First-principles data

1. Mg<sub>2</sub>Hg<sub>2</sub>S<sub>3</sub>Te (Pmmm): GGA-PBEsol computed band gap E<sub>g</sub> 0.00 eV